Computed values

Task: estimate the r²SCAN result for La₃As₂O₇Cl [No. 136].
Answer: 4p-projected electron count per As site in the occupied bands 1.8, arsenic 4p band centre (filled states only, valence band top at zero) -3.83 eV, 2p-projected electron count per O site in the occupied bands 4.8, oxygen 2p band centre (filled states only, valence band top at zero) -2.92 eV, 3p-projected electron count per Cl site in the occupied bands 5.5 and chlorine 3p band centre (filled states only, valence band top at zero) -2.99 eV

Q: What does r²SCAN give for SnNbSe₂ [No. 187]?
A: The 5s-projected electron count per Sn site in the occupied bands is 1.7, the band center ε_5s − EF of occupied Sn states is -6.55 eV, the 5p-projected electron count per Sn site in the occupied bands is 2.1, the band center ε_5p − EF of occupied Sn states is -3.10 eV, the 4d-projected electron count per Nb site in the occupied bands is 4.3 and the band center ε_4d − EF of occupied Nb states is -2.67 eV.

Task: estimate the r²SCAN+rVV10 result for LiTlUSe₃ [No. 63].
Answer: 6s-projected electron count per Tl site in the occupied bands 1.9, thallium 6s band centre (filled states only, valence band top at zero) -4.72 eV, 6p-projected electron count per Tl site in the occupied bands 0.9, 6d-projected electron count per U site in the occupied bands 2.4, 5f-projected electron count per U site in the occupied bands 2.9 and uranium 5f band centre (filled states only, valence band top at zero) -0.68 eV

Q: What does r²SCAN give for Sc₆Ga₂Al [No. 71]?
A: The 3p-projected electron count per Al site in the occupied bands is 2.8 and the band center ε_3p − EF of occupied Al states is -1.89 eV.

Task: estimate the r²SCAN result for La6Pt3Te [P21/m].
Answer: 5s-projected electron count per Te site in the occupied bands 1.7, band center ε_5s − EF of occupied Te states -11.94 eV, 5p-projected electron count per Te site in the occupied bands 4.5 and band center ε_5p − EF of occupied Te states -3.64 eV

Q: What does r²SCAN give for KTl₂ReF₈ [No. 10]?
A: The 3p-projected electron count per K site in the occupied bands is 6.0, the potassium 3p band centre (filled states only, valence band top at zero) is -11.83 eV, the 6s-projected electron count per Tl site in the occupied bands is 1.9, the thallium 6s band centre (filled states only, valence band top at zero) is -2.83 eV, the 6p-projected electron count per Tl site in the occupied bands is 0.4 and the thallium 6p band centre (filled states only, valence band top at zero) is -2.86 eV.

Task: estimate the r²SCAN result for IrSe₂ [No. 12].
Answer: 5d-projected electron count per Ir site in the occupied bands 7.7, band center ε_5d − EF of occupied Ir states -3.41 eV, 4p-projected electron count per Se site in the occupied bands 4.2 and band center ε_4p − EF of occupied Se states -4.48 eV

Q: What does r²SCAN give for Ti₁₂Zn₃Sn [No. 47]?
A: The 5p-projected electron count per Sn site in the occupied bands is 3.3 and the band center ε_5p − EF of occupied Sn states is -3.26 eV.

Task: estimate the r²SCAN+rVV10 result for C₉H₁₄Cl₄ [No. 2].
Answer: 2p-projected electron count per C site in the occupied bands 3.1, 1s-projected electron count per H site in the occupied bands 0.7, hydrogen 1s band centre (filled states only, valence band top at zero) -3.80 eV, 3p-projected electron count per Cl site in the occupied bands 5.1 and chlorine 3p band centre (filled states only, valence band top at zero) -1.87 eV

Q: What does r²SCAN+rVV10 give for LiPb₂BiSe₄ [No. 10]?
A: The 4p-projected electron count per Se site in the occupied bands is 4.7 and the selenium 4p band centre (filled states only, valence band top at zero) is -2.41 eV.

Q: What does r²SCAN+rVV10 give for Rb2ZrAs2 [Ibam]?
A: The 4p-projected electron count per Rb site in the occupied bands is 6.0, the rubidium 4p band centre (filled states only, valence band top at zero) is -11.87 eV, the 4d-projected electron count per Zr site in the occupied bands is 2.8, the 4s-projected electron count per As site in the occupied bands is 1.7, the arsenic 4s band centre (filled states only, valence band top at zero) is -9.65 eV and the 4p-projected electron count per As site in the occupied bands is 4.2.

Task: estimate the r²SCAN result for V₃W₃Cr [No. 2].
Answer: 3d-projected electron count per V site in the occupied bands 3.9, band center ε_3d − EF of occupied V states -1.50 eV, 5d-projected electron count per W site in the occupied bands 5.0, band center ε_5d − EF of occupied W states -2.55 eV, 3d-projected electron count per Cr site in the occupied bands 5.2 and band center ε_3d − EF of occupied Cr states -1.65 eV